Computed values

| formula | symmetry | system | functional | remark | result |
|---|---|---|---|---|---|
| L12 Al$_3$Ti | - | - | r²SCAN+SOC | - | DOS within ~0.4 eV of E$_F$ 0.531 states/eV per atom |
| Au$_6$GeBi$_2$ (0001) | P-3m1, No. 164 | slab thickness = 12.3 Å | hybrid DFT (HSE06) | doubtful | DOS within ~0.2 eV of E$_F$ 0.259 states/eV per atom |
| AuSbS2 | P-1 | (100) surface, 10.7 Å film | hybrid DFT (HSE06) | - | theoretical band gap 2.2 eV |
| Li$_6$NCl$_3$ (11-20) | P-3m1, No. 164 | slab thickness = 3.6 Å | HSE12 | - | E$_{vac}$ − E$_{CBM}$ 1.6 eV |
| Zr$_6$N$_2$O | Pnnm, No. 58 | - | DFT-PBEsol | - | DOS within ~0.4 eV of E$_F$ 0.709 states/eV per atom; Hill shear modulus 90.04 GPa; Hill-averaged Young's modulus 228.8 GPa; ν$_{VRH}$ 0.271; isotropic aggregate V$_P$ 6.408 km s⁻¹; transverse acoustic velocity v$_T$ in polycrystalline form 3.595 km s⁻¹ |
| Zn$_2$CdSSe$_2$ | I-4m2, No. 119 | P-on-Se substitution, 1/10 substitution | DD-r²SCANH | - | theoretical maximum bandgap in the neighbourhood of the Fermi energy 1.246 eV; theoretical E$_{LUMO}$ − E$_{HOMO}$ 1.100 eV; total spin magnetic moment of the cell 1 Bohr magnetons; largest local magnetic moment (spin contribution) 0.360 Bohr magnetons |
| GaCr$_3$C$_2$ | P6$_3$/mmc, No. 194 | neutral antisite Ga on the Cr sublattice (6-fold site), supercell size: 48 atoms | DFT-PBEsol | - | DOS within ~0.4 eV of E$_F$ 0.908 states/eV per atom; degree of spin polarisation around E$_F$ 9.00 %; total spin magnetic moment of the cell 12.12 Bohr magnetons; largest local magnetic moment (spin contribution) 0.845 Bohr magnetons |
| RuCoW$_8$Ta$_{10}$ | I4/mmm, No. 139 | - | hybrid DFT (HSE06) | - | theoretical band gap 0.0 eV |
| Hf3Zr2VN6 | P4mm | neutral N vacancy (site 4 of 6), 48-atom cell | r²SCAN+rVV10 | not the ground state; doubtful | total spin magnetic moment of the cell 8.52 Bohr magnetons |
| MnP-type PdGe (110) | Pnma, No. 62 | slab thickness = 9.1 Å | DFT-PBEsol | - | γ$_{surf}$ 1.4 J/m² |
| TaNbAgS4 | P3m1 | - | HSE03+SOC | - | DOS within ~0.2 eV of E$_F$ 0.332 states/eV per atom |
| Mo | Im-3m | Zr substituting for Mo, 1 in 32 | DFT (r2SCAN) | doubtful | ΔE$_{sub}$ -0.2 eV |
| GaAgO$_2$ | Pna2$_1$, No. 33 | Ge-on-Ga substitution, 1/8 substitution | DFT (r2SCAN) | - | lattice parameter a 5.538 Å; b-axis length 7.188 Å; cell length c 5.512 Å; mean dopant–neighbour distance over the 4 closest atoms 1.765 Å; ΔV/V (per-atom volumes) 0.644 % |
| Ag$_2$Ba$_4$O | P2$_1$/m, No. 11 | neutral vacancy on the Ag sublattice (site 1 of 2), 28-atom host supercell, chemical potentials taken from the elemental phases | PET-OMat-S (machine-learned potential) | - | formation energy E$_f$ 0.6 eV |
| CuGePS (11-20) | R3m, No. 160 | slab thickness = 5.6 Å | hybrid DFT (HSE06) | doubtful: it includes the strain energy of another functional's geometry | γ$_{surf}$ 0.7 J/m² |
| Co$_2$La$_2$B$_3$C | P1, No. 1 | - | DFT (r2SCAN) | - | mean nearest-neighbour distance of B 1.612 Å |
| PtOF2 | Pca21 | sheet, 1 layer | DFT (r2SCAN) | - | E$_{vac}$ − E$_{CBM}$ 8.2 eV |
| Pt2CuAl | Pmmm | neutral Pt vacancy, 32-atom cell, from the pure elements | DFT-PBEsol | - | formation energy E$_f$ 2.1 eV |
| Al$_2$GaFe$_3$ | P4/mmm, No. 123 | Co-on-Fe substitution (14-fold site), 1/12 substitution | PBEsol+DMFT | - | maximum long-time d-shell magnetic moment in the paramagnetic phase 0.672 Bohr magnetons; largest instantaneous d-electron local moment 1.772 Bohr magnetons |
| InSc$_2$YN$_4$ | C2/m, No. 12 | - | DFT (LDA) | - | formation energy from the elements -1.7 eV per atom |
| Pb$_3$InPd$_2$ | Fmm2, No. 42 | - | DFT (r2SCAN) | - | ρ 11.53 g/cm3; mean nearest-neighbor separation 2.915 Å; lattice parameter a 5.856 Å; b-axis length 9.553 Å; cell length c 9.777 Å; average distance d$_{avg}$ from In to the 15 nearest atoms 3.387 Å |
| MnFe5Co6 | Immm | neutral B interstitial, 24-atom cell, from the pure elements | MACE-MPA-0 (machine-learned potential) | - | formation energy E$_f$ 1.6 eV |
| BaAl4S7 | Pmn21 | As substituting for S (site 3 of 4), 1 in 14 | DFT (r2SCAN) | - | total spin magnetic moment of the cell 1 Bohr magnetons; largest local magnetic moment (spin contribution) 0.388 Bohr magnetons |
| Li$_2$H$_4$O$_2$BrI | Pmm2, No. 25 | neutral antisite I on the Br sublattice, 40-atom host supercell, chemical potentials taken from the elemental phases | DFT-PBEsol | - | formation energy E$_f$ 0.5 eV |